Task: estimate the r²SCAN+rVV10 result for H-terminated Ge(110) (one H per top Ge atom) with 2.9 HCl per nm² adsorbed (simulation cell with a 1.36 nm² cross-section parallel to the surface) (remark: a rebuilt layer, which a real surface needn't reach; from a provisional projection).
Answer: pre-modification mean ICOHP of intact back bonds to Ge for lifted surface Ge coordinated by 2 added Cl -5.32 eV and modified-surface mean ICOHP for the intact backbonds to Ge at a lifted surface Ge atom that binds 2 of the introduced Cl atoms -5.41 eV